the reaction 7/2 [Al(N(CH3)2)3]2(g) + [NiCl2]2(g) → Ni2Al3(s) + 4 Al(N(CH3)2)2Cl(g) + 13 CH3NCH2(g) + 13/2 H2(g); r2SCAN+rVV10//rev-vdW-DF2 (remark: this method missed its lab check, putting depositions too far uphill); reaction energy (electronic) 19.09 eV; reaction Gibbs energy at 200 °C with all gaseous species at partial pressures of 1 bar 2.23 eV; reaction Gibbs energy at 300 °C with all gaseous species at partial pressures of 1 bar -0.76 eV; reaction Gibbs energy at 400 °C with all gaseous species at partial pressures of 1 bar -3.75 eV
reaction Hf(CH3O)(MeCp)2(CH3)(g) + 1/2 Si2H6(g) → HfSi(s) + 2 cyclo[C(CH2)CHCHCHCH](g) + HCHO(g) + 5/2 H2(g) + CH4(g); r2SCAN+rVV10//rev-vdW-DF2 (remark: this method missed its lab check, putting depositions too far uphill); reaction energy (electronic) 5.49 eV; reaction Gibbs energy at 200 °C with all gaseous species at partial pressures of 1 bar 1.81 eV; reaction Gibbs energy at 300 °C with all gaseous species at partial pressures of 1 bar 1.16 eV; reaction Gibbs energy at 400 °C with all gaseous species at partial pressures of 1 bar 0.50 eV